{"compound": "GeSiO₄", "space_group": "P2₁", "system": "-1.2% biaxial strain in the (100) plane", "method": "PET-OMat-S (machine-learned potential)", "energy relative to the unstrained cell [meV/atom]": 0.706, "mean in-plane stress, positive in tension [GPa]": -0.613}
{"compound": "PZT 50/50", "space_group": "P4mm", "system": "-0.5% biaxial strain in the (001) plane", "method": "PET-OMAD-S (machine-learned potential)", "energy relative to the unstrained cell [meV/atom]": 0.343, "mean in-plane stress, positive in tension [GPa]": -0.812}
{"compound": "NaBiS2", "space_group": "R-3m", "system": "-1% biaxial strain in the (0001) plane", "method": "DFT-PBE", "energy relative to the unstrained cell [meV/atom]": 1.569, "mean in-plane stress, positive in tension [GPa]": -0.955}
{"compound": "CaCuO₂", "space_group": "P4/mmm", "system": "-4.5% biaxial strain in the (100) plane", "method": "PET-MAD-S 1.6 (machine-learned potential)", "energy relative to the unstrained cell [meV/atom]": 41.07, "mean in-plane stress, positive in tension [GPa]": -14.05}